First-principles data

the aqueous cleavage of the Si-N bond of Si(NHSiH3)3-NH2 (a cluster model of silicon nitride) by NH3 (3 further explicit waters, etchant at 1 mol/L, associative path) was studied in PBE0-D3(BJ)/SMD//B3LYP-D4 (remark: this method missed its lab check; ωB97M-V's Si-N barriers are far below those from measured etch rates), where its free energy of activation ΔG_act (25 °C, max. rise from reactants or any prior minimum) equals 72.7 kJ/mol and its decadic logarithm of the Eyring–Polanyi rate per bond in s⁻¹ at 25 °C with etchant at 1 mol dm⁻³ equals 0.0.
Within ωB97M-V/C-PCM//B3LYP-D4, the aqueous cleavage of the Si-C bond of Si(OH)F2-CH3 (a cluster model of a low-k organosilicate) by F⁻ with NH4⁺ (3 further explicit waters, etchant at 1 mol/L, its parts already together, associative path) (remark: this method missed its lab check) is found to have a free energy of activation ΔG_act (25 °C, max. rise from reactants or any prior minimum) of 149.3 kJ/mol and a log10 of the Eyring rate constant per bond (s⁻¹) at 25 °C and 1 M preassociated etchant of -13.4.
Within PBE0-D3(BJ)/SMD//B3LYP-D4, the aqueous cleavage of the Si-N bond of Si(OH)2F-NHSiH3 (a cluster model of silicon nitride) by H2PO4⁻ (3 further explicit waters, etchant at 1 mol/L, associative path) (remark: this method missed its lab check; ωB97M-V's Si-N barriers are far below those from measured etch rates) is found to have a free energy of activation ΔG_act (25 °C, max. rise from reactants or any prior minimum) of 36.0 kJ/mol and a decadic logarithm of the Eyring–Polanyi rate per bond in s⁻¹ at 25 °C with etchant at 1 mol dm⁻³ of 6.5.
the breaking of the Ge-O bond by HF(aq) in germanium silicate modeled as the cluster GeF₃-OSi(OH)₃ (3 additional explicit water molecules, 1 M etchant, associative pathway, not the lowest path found) was studied in LC-ωPBE-D3(BJ)/SMD//B3LYP-D4 (remark: this method missed its lab check; rough, as a constrained structure stands in for a saddle), where its free energy of activation ΔG_act (25 °C, max. rise from reactants or any prior minimum) equals 51.5 kJ/mol.
Within PBE0-D3(BJ)/SMD//B3LYP-D4, the breaking by HF in the presence of H₃O⁺, in water, of the Si-Si bond of an edge Si(OH)F-Si on a ten-atom silicon cage capped with H (a (100)-face cluster model of silicon) (with 3 extra waters treated explicitly, 1 mol L⁻¹ preassembled etchant, via an associative path other than the lowest path identified) (remark: this method missed its lab check) is found to have a free energy of activation ΔG_act (25 °C, max. rise from reactants or any prior minimum) of 94.3 kJ/mol.
the aqueous cleavage of the Si-Si bond of Si(OH)-Si at a corner of a ten-atom cage cut from silicon and capped with H, as on a (111) face (a cluster model of silicon) by F⁻ with NH4⁺ (extra explicit H2O: 3, etchant: 1 mol/L, preassociated, mechanism: associative) was studied in PBE0-D3(BJ)/SMD//B3LYP-D4 (remark: this method missed its lab check), where its free energy of activation ΔG_act (25 °C, max. rise from reactants or any prior minimum) equals 69.4 kJ/mol and its log10 of the Eyring rate constant per bond (s⁻¹) at 25 °C and 1 M preassociated etchant equals 0.6.
the wet-etch step in which aqueous F⁻ with NH₄⁺ cleaves the Si-Si bond of SiF₃-SiH₃ (cluster model of Si) (extra explicit H2O: 3, etchant: 1 mol/L, preassociated, mechanism: associative) was studied in PBE0-D3(BJ)/SMD//B3LYP-D4 (remark: this method missed its lab check), where its free energy of activation ΔG_act (25 °C, max. rise from reactants or any prior minimum) equals 85.0 kJ/mol and its log10 of the Eyring rate constant per bond (s⁻¹) at 25 °C and 1 M preassociated etchant equals -2.1.
the InCl₂(H₂O)-PH₂ + Br₂ reaction in water (In–P bond oxidation, cluster model of InP) (explicit solvation by 3 extra H2O, etchant conc. 1 M, nonconcerted oxidation, alternate mechanism to the lowest found) was studied in r2SCAN-D4/SMD//B3LYP-D4 (remark: this method missed its lab check; rough, as a constrained structure stands in for a saddle; the metal has fewer neighbors than in many solids, so may react far more easily than its film; the metal may hold too few waters; ωB97M-V's barriers on metals are below measured ones), where its free energy of activation ΔG_act (25 °C, max. rise from reactants or any prior minimum) equals 22.9 kJ/mol.
Within LC-ωPBE-D3(BJ)/SMD//B3LYP-D4, the aqueous cleavage of the Si-Si bond of SiF-Si at a corner of a ten-atom cage cut from silicon and capped with H, as on a (111) face (a cluster model of silicon) by water (helped by H3PO4) (extra explicit waters: 3, etchant: 1 M, mechanism: associative) (remark: this method missed its lab check) is found to have a free energy of activation ΔG_act (25 °C, max. rise from reactants or any prior minimum) of 119.5 kJ/mol and a decadic logarithm of the Eyring–Polanyi rate per bond in s⁻¹ at 25 °C with etchant at 1 mol dm⁻³ of -8.1.
cleavage of the Si–C bond in Si(CH₃)(OH)₂-CH₃, a molecular model of low-k organosilicate glass, by the OH⁻ ion in water (extra explicit waters: 3, etchant: 1 M, mechanism: associative) was studied in PBE0-D3(BJ)/SMD//B3LYP-D4 (remark: this method missed its lab check; B3LYP-D4 and ωB97M-V disagree, so the saddle may be misplaced), where its free energy of activation ΔG_act (25 °C, max. rise from reactants or any prior minimum) equals 140.0 kJ/mol and its decadic logarithm of the Eyring–Polanyi rate per bond in s⁻¹ at 25 °C with etchant at 1 mol dm⁻³ equals -11.7.
the cleavage of the Si-N bond in Si(NHSiH₃)₂(NH₂)-NH₂ (Si3N4 cluster model) by aqueous HF in the presence of HCl (with 3 extra waters treated explicitly, 1 mol L⁻¹ preassembled etchant, via an associative path other than the lowest path identified) was studied in ωB97M-V/SMD//B3LYP-D4 (remark: this method missed its lab check; ωB97M-V's Si-N barriers are far below those from measured etch rates), where its free energy of activation ΔG_act (25 °C, max. rise from reactants or any prior minimum) equals 43.4 kJ/mol.
Si-O cleavage by aqueous HF/HCl in a Si(OSiH₃)₂(OH)-OH cluster representing SiO₂ (with 3 extra waters treated explicitly, 1 mol L⁻¹ preassembled etchant, via an associative path other than the lowest path identified) was studied in LC-ωPBE-D3(BJ)/SMD//B3LYP-D4 (remark: this method missed its lab check), where its free energy of activation ΔG_act (25 °C, max. rise from reactants or any prior minimum) equals 68.2 kJ/mol.